crystal  space group  system  method  result
Cs7Ag3  P-3m1  -  PBEsol  E_f 0.05 eV atom⁻¹
F6LiNb3O5  C2/c  -  r²SCANh  E_f -3.16 eV atom⁻¹
C2F14Fe2O5Sb2  P1  element: O  r²SCAN+U, with a core hole and no reference  site-averaged O 1s XPS binding energy (r2SCAN+U, core-hole method) 530.18 eV
AlF9Hg3Sn2  C2/m  -  B3LYP  electronic part of the relative permittivity (εel) 2.92; frequency of the lowest-lying optic mode at the zone centre -75 cm^-1; highest phonon frequency at Γ with the non-analytical term correction 606 cm^-1
N7Pr3Th4  R3  -  r2SCAN  difference in %R between polarizations (λ = 633 nm) 10 points; red-green coordinate a* minus yellow-blue coordinate b* 52
NaO3Ru  Cmcm  -  r2SCAN  bulk modulus B0 99 GPa
Al3Sr2(331) slab  Fdd2  -  r2SCAN  E_surf 0.71 J/m²
NaNiGa2Al4  P4/mmm  -  r2SCAN  ρph(300 K) along the best-conducting direction (r2SCAN) 8.83 μΩ-cm; ratio of the largest to the smallest principal resistivity calculated with r2SCAN 2.01; r2SCAN electron-phonon resistivity at 77 K in the Ziman approximation 1.30 μΩ-cm; temperature coefficient of the phonon-limited resistivity at 300 K in r2SCAN 0.385 % per K; Drude relaxation time at 300 K (r2SCAN) 13.6 fs; plasma energy ħω_p (r2SCAN) 5.83 eV